Calculated properties

compound  symmetry  case  method  ionization energy [eV]
Mg3InAsSe3  R3m  (11-20) surface  DFT-r2SCAN  5.53
Ba2LaAg5Se6  C2/m  (31-1) surface  r2SCAN+rVV10  4.78
CsBaAsSe4  Pnma  (100) surface  r2SCAN+rVV10  4.31
Ba2AlNbO6 (barium aluminum niobate)  Fm-3m  (110) surface  DFT-r2SCAN  6.06
LiGeNbO5  Pnma  (102) surface  r2SCAN+rVV10  6.94
CdI2-type silicon disulfide  -  (0001) surface  r2SCAN+rVV10  6.76
ordered Mg0.5Hg0.5S  P-4m2  (001) surface  DFT-r2SCAN  6.30
TlAgZn2As2S6  I222  (011) surface  DFT-r2SCAN  5.61